DFT results

Task: estimate the rSCAN result for AgScS₂ (I4̄2d) (remark: doubtful).
Answer: reciprocal of the direction-averaged inverse hole effective mass 1.423 m0

Task: estimate the DFT-r2SCAN result for ordered ZnS₀.₅Se₀.₅ (I4̄2d).
Answer: reciprocal of the direction-averaged inverse hole effective mass 0.342 m0

Q: What does DFT-r2SCAN give for M-type lutetium orthotantalate?
A: The reciprocal of the direction-averaged inverse hole effective mass is 1.835 m0.

Task: estimate the mBJ result for Sc₂SeSF₂ (P4mm) (1/1 superlattice).
Answer: reciprocal of the direction-averaged inverse hole effective mass 0.582 m0

Q: What does r²SCAN+D3(BJ) give for alpha-silver gallate (remark: doubtful)?
A: The reciprocal of the direction-averaged inverse hole effective mass is 0.701 m0.

Q: What does vdW-DF-C09 give for ordered Mg₀.₂₅Cd₀.₂₅Zn₀.₂₅Hg₀.₂₅Se (Pm) (2/2 superlattice) (remark: doubtful)?
A: The reciprocal of the direction-averaged inverse hole effective mass is 0.223 m0.

Q: What does DFT-PBEsol give for K₆OS₂ (P3̄m1)?
A: The reciprocal of the direction-averaged inverse hole effective mass is 1.567 m0, the shear modulus (VRH average) is 13.52 GPa, the modulus of elasticity (Hill average) is 33.78 GPa, the elastic modulus C11 is 38.67 GPa, the elastic modulus C12 is 9.15 GPa and the elastic modulus C13 is 17.06 GPa.

Task: estimate the DFT-r2SCAN result for ordered Cs₀.₅Rb₀.₅BrCl₂ (R3̄m) (1/1 superlattice) (remark: doubtful).
Answer: reciprocal of the direction-averaged inverse hole effective mass 2.172 m0

Task: estimate the DFT-PBEsol result for Ag2InGaO4 (P2/m) (1 + 1 superlattice).
Answer: reciprocal of the direction-averaged inverse hole effective mass 0.676 m0

Q: What does EV93 give for Cd₂HgSe₂Te (Imm2)?
A: The reciprocal of the direction-averaged inverse hole effective mass is 0.161 m0.

Task: estimate the mBJ result for ordered Na₀.₅Li₀.₅BC (P6̄m2) (2/2 superlattice).
Answer: reciprocal of the direction-averaged inverse hole effective mass 1.478 m0

Task: estimate the DFT-PBEsol result for indium(II) sulfide (Pnnm).
Answer: reciprocal of the direction-averaged inverse hole effective mass 0.326 m0 and median photon energy hν for optical transitions 3.750 eV